DFT results

Within r2SCAN, for the best-conducting or the mean polarisation, CN2NaTa2 (space group P-3m1) (remark: above a zero of ε1 at 0.97 eV that is too damped to count) is found to have an energy of the lowest plasmon for the best-conducting or the mean polarisation of 8.95 eV. Within vdW-DF-cx, GeHY (space group Cmcm) is found to have an energy of formation of -0.82 eV/atom. AlGaO3 (space group Pna21) was studied in r²SCAN, where its electronic permittivity equals 3.42, its lowest optical vibration at Γ equals 89 cm⁻¹, its highest vibration at Γ, with the longitudinal shift equals 855 cm⁻¹ and its mean frequency of the polar vibrations equals 275 cm⁻¹. Within r2SCAN+U, with HSE06's ε∞, NiO6Ta2 (space group Pbcn) is found to have a static permittivity of 38.5. Experimentally, NiO6Ta2 (P42/mnm) has a static permittivity of 25 (ceramic, at microwave frequencies). O4VW (space group C2/m) was studied in r²SCAN, where its largest atomic moment equals 1.39 μB, its magnetisation equals 0.37 T and its lead of parallel spins over the best other order equals 8 meV per magnetic atom. BeGa2GeN4 (space group I-4) was studied in HSE, where its computed band gap equals 3.95 eV. Within r2SCAN+rVV10, PrS6Sb3 (space group P21/m) is found to have a density of 4.59 g/cm³ and an energy above competing phases of 2 meV/atom. Within r²SCAN, Hf2Ni (space group I4/mcm) is found to have a net moment of 0.00 μB/atom.